{"compound": "ordered BiSbSe₁.₅Te₁.₅", "space_group": "Cm", "system": "(010) slab, d_slab = 8.4 Å", "method": "PBEsol", "ionization potential (IP) [eV]": 4.74}